Calculated properties

| crystal | space group | system | method | remark | result | expt. |
|---|---|---|---|---|---|---|
| Sb2Se2Te | - | nanosheet, two layers, parallel, Se over Te | PBE+D3 | doubtful | ionization energy 4.29 eV | - |
| WNbSe4 | P-6m2, no. 187 | - | LDA | - | density of states within about 0.4 eV of the Fermi energy 0.399 states/eV per atom | - |
| InAlAsP | Pmm2 | - | SevenNet-0 (machine-learned potential) | - | formation energy -0.39 eV per atom | - |
| CdZnMg2O4 | P-4m2, no. 115 | 2 + 2 superlattice | PBEsol | - | density ρ 4.691 g cm⁻³; average nearest-neighbor distance ⟨d_NN⟩ 2.004 Å; unit-cell parameter a 3.319 Å; c 18.66 Å; mean interatomic distance between zinc and its 4 nearest neighbouring atoms 1.987 Å; mean interatomic distance between cadmium and its 4 nearest neighbouring atoms 2.188 Å | - |
| zinc blende aluminum arsenide | - | - | GFN1-xTB (tight binding) | - | Hill-averaged shear modulus G_H 27.43 GPa; polycrystalline Young's modulus (Hill) 72.36 GPa; C11 89.55 GPa; C12 55.32 GPa; C44 37.63 GPa; VRH Poisson's ratio 0.319 | shear modulus = 42.4 GPa, Young's modulus = 116 GPa, C11 = 120.5 GPa (cubic, 298 K), C12 = 57 GPa (zincblende, 298 K), C44 = 59.5 GPa (zinc blende, 300 K), Poisson's ratio = 0.26 (zincblende) |
| SnHfGeSiO8 | I-4, no. 82 | 1 + 1 superlattice | AM05 | doubtful: it includes the strain energy of another functional's geometry | formation energy -2.28 eV per atom | - |
| HfZrTi2N4 | Cm | 1 + 1 superlattice | r2SCAN | - | formation energy -1.95 eV per atom | - |
| Al2Ni2RuCuTi2 | P4mm, no. 99 | 1 + 1 superlattice | r2SCAN | doubtful: it includes the strain energy of another functional's geometry | formation energy -0.53 eV per atom | - |
| AlGa3Sb2As2 | Pmm2, no. 25 | 2 + 2 superlattice | HSE06@PBE | - | calculated energy gap 0.85 eV | - |
| BiSbSe3 | - | nanosheet, two layers, turned 180°, Se over a deeper Se | PET-OMat-S+D3(BJ) (machine-learned potential) | - | interlayer binding energy E_b of the two sheets 0.359 J m-2 | - |
| Nb3CN2 | P-6m2 | - | LDA | - | density of states within about 0.4 eV of the Fermi energy 0.376 states/eV per atom | - |
| CuPt-ordered GaInSb2 | R3m, no. 160 | - | PBE | - | mean atomic volume 33.3 Å^3/atom | - |
| ScInAlGaO6 | R3 | 1 + 1 superlattice | MACE-MPA-0 (machine-learned potential) | - | formation energy -2.60 eV per atom | - |
| GaInO3 | Cm | - | PBEsol | - | formation energy -1.73 eV per atom | - |
| SnTa6Sb | Pm-3, no. 200 | 1 + 1 superlattice | PW91 | doubtful | density of states within about 0.4 eV of the Fermi energy 0.678 states/eV per atom | - |
| LaGeSn | I-4m2, no. 119 | - | r2SCAN | - | density of states within about 0.4 eV of the Fermi energy 0.435 states/eV per atom | - |